DFT results

According to HSE06 on r2SCAN geometries, an O atom (bonded to 2 In, 1 Ga and 1 Zn; 3.98 Å from the defect) at interstitial H (charge -1; as a hydroxyl; nearest metals Zn at 2.4 Å, Ga at 2.5 Å, In at 2.6 Å, In at 2.7 Å and Zn at 3.0 Å) in amorphous InGaZnO4 generated with a cooling rate of 3 K/ps (remark: such values missed their lab check; a learned potential made the glass; it may ionize in a larger cell; metals trap two of the electrons, and in HSE06 such forms are almost never as stable as charge +1; includes a lasting rearrangement of the glass) has a ¹⁷O quadrupolar coupling constant C_Q of 2.83 MHz.